| Compound | System | Method | Remark | ΔE$_B$(Zr 3d5/2) relative to the substrate line [eV] | ΔBE_initial(Zr 3d5/2) vs. substrate peak [eV] | Core-hole screening contribution to the Zr 3d5/2 BE shift relative to the substrate signal [eV] |
|---|---|---|---|---|---|---|
| monoclinic ZrO$_2$($\bar{1}$11) hydroxylated to 4.5 bridged OH groups/nm² | surface Zr atom (bonded to 7 O; 1.6 Å below the adsorbate-free surface's top heavy atom) beside reacted H2S (split into SH (on Zr) and H (on O)), at a coverage of 0.75/nm² | r2SCAN ΔSCF on r2SCAN+rVV10 geometries | its lab check passed, but had no case like this; other products may be lower; less sure for a transition metal in a compound | -0.21 | -0.34 | 0.13 |